Simulation summary

amorphous InZnO_x (In/Zn = 5/1), In atom (bonded to 5 O; 3.97 Å from the defect) at an O vacancy holding two H (charge 0; as two H on metals; the missing O was bonded to 3 In; nearest metals In at 1.8 Å, In at 2.3 Å, In at 2.4 Å, In at 3.1 Å and In at 3.3 Å) by r2SCAN meta-GGA (remark: such values missed their lab check, which had only other elements; a learned potential made the glass) -> quadrupole coupling C_Q of ¹¹⁵In -161 MHz, field-gradient asymmetry η 0.34
O vacancy with added H near the interface of orthorhombic Hf0.5Zr0.5O2(100) on amorphous SiO2, at a depth of 1.9 Å in amorphous SiO2 from interface 1 by HSE06 hybrid DFT (remark: one site in one model; the passivant doesn't stay bonded at the defect; this method missed its lab check) -> transition level above valence band of orthorhombic Hf0.5Zr0.5O2 (+1/-1) 4.14 eV
SiH3Cl adsorbed on Si-terminated NbSi2(10-12) precovered with 9.1 Cl per nm², cell cross-section 1.53 nm^2 by RPBE//rev-vdW-DF2 (remark: the same calculation in rev-vdW-DF2 missed its lab check on clean surfaces; the surface itself rearranges; the layer rearranges into a lower form than its reference; an adsorbed state may be short-lived; the layer has a lower arrangement that the search missed; the search may have missed a lower arrangement of the layer; may include a further rebuilding of the surface) -> adsorption energy (negative if bound) 0.16 eV
Si dangling bond backed by C_2O in the interface region of SiO2 on the 3C-SiC(001) substrate, 0.8 Å into the 3C-SiC from interface 1, total charge 0, reaction: Si• + HF → Si-F + H by RPBE (remark: one path at one site in one model; the released atom ends up bonded, not free; not checked against measurements) -> forward barrier 1.72 eV
gaseous SbHF, name: fluorohydridoantimony by binary-encounter-Bethe (BEB) theory on G0W0 levels//ωB97X-D3(BJ) (remark: not checked against measurements) -> electron energy at the peak of the ionization cross section 70 eV
gaseous TiCl3(NHMe), name: trichloro(methylamido)titanium by binary-encounter-Bethe (BEB) theory on G0W0 levels//ωB97X-D3(BJ) (remark: not checked against measurements) -> peak total electron-impact ionization cross section 19.1 Å², electron energy at the peak of the ionization cross section 72 eV
Si(001)-2×1 with adsorbed H on all spectator sites, band of the scissor of GeH2 bonded to two Ge (one mode per cell) at the reacting site after the step Ge2H6(g) → Ge2H5* + H* (at the two atoms of one dimer (bare Ge and bare Ge)), supercell cross-section 2.4 nm² by r2SCAN+rVV10 (remark: the product may have lower forms) -> harmonic wavenumber 859 cm-1, harmonic wavenumber with D in place of H 612 cm-1
interstitial F in amorphous HfO2 and amorphous SiO2 layers between TiN(001) electrodes, with O in excess by 1.7 per nm², 2.6 Å inside the electrode from interface 1 (with the amorphous HfO2), 8.6×10¹³ per cm² by DFT (PBEsol) (remark: one site in one model) -> Bader charge of the F atom -0.81 e
amorphous Al3O3N, reaction Al-O + HBr → Al-Br + H-O of one molecule with one Al-O bond, at one 1.93 Å bond picked for a low product, with the attacked Al bonded to 5 O, and the leaving O to 3 Al at angles of 113° and 124° to the bond by PBE0-D3(BJ) on r2SCAN+rVV10 geometries (remark: a learned potential made the glass) -> theoretical gap of the cell at Γ (before the molecule comes) 5.61 eV
gaseous Mo(NH2)4, name: tetraamidomolybdenum by G0W0@ωB97X-D3(BJ)//ωB97X-D3(BJ) (remark: not checked against measurements) -> binding energy of occupied level 7 (counted from the highest, with levels of like energy grouped) 15.7 eV, binding energy of occupied level 8 (counted from the highest, with levels of like energy grouped) 16.0 eV, binding energy of occupied level 9 (counted from the highest, with levels of like energy grouped) 25.3 eV
HfZrO4 (Pc), W on Hf's site next to interstitial O, polar orthorhombic phase, Hf and Zr in alternate (001) planes, charge +1, spin 1/2, about C1 symmetry, nucleus: W with 7 O at 1.91 to 2.10 Å, part of the defect, 1.95 Å from the atom with the most spin by r2SCAN on HSE06 geometries (remark: transition-metal guests' couplings missed their lab check; this charge is never the stable one; the isotropic part lacks core polarization; in a test radical the isotropic part was over 25% off the all-electron value) -> axial ¹⁸³W hyperfine coupling b (A∥ = a + 2b) 1.04 MHz
gaseous AlH3(AsH3), name: (arsine)trihydridoaluminium by binary-encounter-Bethe (BEB) theory on G0W0 levels//ωB97X-D3(BJ) (remark: not checked against measurements) -> total electron-impact ionization cross section at 100 eV 9.01 Å², total electron-impact ionization cross section at 200 eV 6.51 Å², total electron-impact ionization cross section at 500 eV 3.55 Å², total electron-impact ionization cross section at 1000 eV 2.09 Å²
HfO2/SiO2 on a (001)-oriented silicon substrate, Hf atom (bonded to 5 O at 1.96 to 2.82 Å and 1 Si at 3.02 Å; 1.9 Å from the defect's centre; 0.6 Å into the amorphous SiO2 from the SiO2/HfO2 interface nearest the channel's upper face) at an O vacancy (charge 0; 0.1 Å into the amorphous SiO2 from the SiO2/HfO2 interface nearest the channel's upper face) in a stack by HSE06 ΔSCF (remark: atoms' shifts narrowly missed their lab check; one small model of the interface; without the defect, a final state kept from drawing electrons into an empty level; a final state kept from drawing electrons into an empty level; the frozen core made Hf's shifts 21% too large in test molecules) -> core-level Hf 4f binding-energy shift (relative to the same atom without the defect) -0.21 eV
single Ni interstitial in silicon-rich amorphous SiN:H with 13% H content, total charge +2, EF halfway between the band edges, sample mean over cells with the metal at each cell's lowest-energy site by PBEsol on r2SCAN geometries (remark: not checked against measurements; the glass is a bond-switching model; the glass settled further in some cells) -> solution energy (against bulk Ni) 2.68 eV, solution energy (against a free Ni atom) -2.78 eV
homogeneous gas-phase protolytic reaction between AlH(CH3)I and HI producing AlHI2 and CH4 by r2SCAN-D4//ωB97X-D3(BJ) -> reaction enthalpy at 298 K -143.5 kJ/mol
the aqueous cleavage of the Nb-O bond of NbO(OH)2-ONbO(OH)2 (a cluster model of Nb2O5) by HF with H3O⁺, 3 further explicit waters, etchant at 1 mol/L, its parts already together, a path on which the metal first binds the new group by ωB97M-V/SMD//B3LYP-D4 (remark: this method missed its lab check; the change with temperature is unreliable; the metal has fewer neighbors than in many solids, so may react far more easily than its film; the metal may hold too few waters; ωB97M-V's barriers on metals are below measured ones; forms with a further bridge, which can be much lower, were left out) -> Gibbs energy barrier at 80 °C (largest rise from the reactants or any minimum reached first) 38.8 kJ/mol, log10 of the Eyring rate per bond in s⁻¹ (80 °C, 1 mol/L of preassociated etchant) 7.1
oxygen vacancy (V_O) close to the interface of arsenic-terminated GaAs(001) with Al2O3, 1.8 Å into the amorphous Al2O3 from interface 1, the upper (001) face of GaAs terminated in arsenic, at a site bonded to 3 aluminum atoms by HSE06 hybrid DFT (remark: one site in one model; one charge is only metastable; the glass itself may hold the carrier; this method missed its lab check) -> transition level above valence band of amorphous Al2O3 (0/-2) 5.42 eV, transition level below conduction band of amorphous Al2O3 (0/-2) 0.01 eV, transition level above valence band of GaAs (-1/-2) 1.42 eV, transition level below conduction band of GaAs (-1/-2) -0.17 eV, transition level above valence band of amorphous Al2O3 (-1/-2) 5.38 eV, transition level below conduction band of amorphous Al2O3 (-1/-2) 0.06 eV
interstitial O near the interface of amorphous Al2O3 on amorphous In3GaZn2O8, 2.3 Å into the amorphous Al2O3 from interface 1, bonded to 2 O at charge +2, bonded to 1 Al + 1 In + 1 Zn at charge -2 by HSE06 hybrid DFT (remark: one site in one model; its depth differs with its charge) -> net spin moment (charge state -2) 0.00 μB, length of the O atom's shortest bond, to Al (charge state -2) 1.722 Å, intrinsic atomic orbital (IAO) charge of the O atom (charge state -2) -1.03 e
GaEt3 adsorbed on fluorinated bixbyite In2O3(111), with 3.4 bridging F per nm², coverage 0.56 per nm², reacted: split into GaC4H10 (on F and O) and C2H5 (on O), 1 Ga-C bond opened by rev-vdW-DF2//r2SCAN+rVV10 (remark: not checked against measurements; electrons probably enter the slab's conduction band, so it's sensitive to the cell and method; other products may be lower) -> reactive adsorption energy from the gas (negative if exothermic) -2.45 eV
NbAs (I41md), free-standing 1.13 nm thick (112) film, 10 atomic layers, unlike faces with the top one Nb-terminated, with 3.2 O atoms/nm² adsorbed in an ordered layer on the top face by r2SCAN meta-GGA (remark: magnetic here, unlike the bulk, perhaps spuriously) -> relaxed interlayer spacing (layers 1 and 2 from the top) 0.247 Å, relaxed interlayer spacing (layers 2 and 3 from the top) 1.965 Å, relaxed interlayer spacing (layers 3 and 4 from the top) 0.394 Å
amorphous InGaZnO4 with 6.9 OH per nm², surface O atom (bonded to Ga, Zn and In, and to Zr of the adsorbate; 1.9 Å below the adsorbate-free surface's top heavy atom) beside the adsorbed product of the step O-H* + O-ZrCl3* → (O)2ZrCl2* + HCl (earlier: ZrCl4 binds at O-H and loses Cl as HCl), coverage 0.86 per nm² by r2SCAN on r2SCAN+rVV10 geometries (remark: one small patch, and a learned potential made the glass; the surface is metastable, as it has a lower form; the product may have lower forms) -> Bader charge of O (ground state) -1.31 e, Bader charge of O (with the core hole, counting its charge) -0.82 e
bare m-HfO2(001) surface, surface Hf atom (bonded to 5 O, and to F of the adsorbate; 0.9 Å below the adsorbate-free surface's top heavy atom; one of 3 alike) beside reacted ClF3 (split into ClF (on O) and 2 × F (on Hf)), adsorption density 0.95 nm⁻² by r2SCAN ΔSCF on r2SCAN+rVV10 geometries (remark: its lab check passed, but had no case like this; the surface is metastable, as it has a lower form; its calibration, in a metal, may not carry over; other products may be lower; less sure for a transition metal in a compound) -> core-level Hf 4f7/2 binding energy (from the vacuum level of the adsorbate-free surface, calibrated to one measured line) 22.28 eV
β-Si3N4(0001) with 6.0 NH2 and 6.0 NH per nm², band of the symmetric N-H stretch of NH2 bonded to Si (one mode per cell) at the reacting site before the step N-H* + N-HfCl3* → (N)2HfCl2* + HCl (earlier: HfCl4 binds at N-H and loses Cl as HCl), 1.5 nm² cell by r2SCAN+rVV10 (remark: not checked against measurements) -> infrared intensity (per cell, field normal to the surface) 3.3 km/mol
initially bare Ir(100), after adsorbing 13.6 F per nm², 1.18 nm² cell by r2SCAN+rVV10 (remark: from a provisional projection) -> mean ICOHP of the intact back bonds to Ir before the modification (surface Ir bonded to 1 F of the added atoms) -1.62 eV, mean ICOHP of the intact back bonds to Ir after the modification (surface Ir bonded to 1 F of the added atoms) -1.52 eV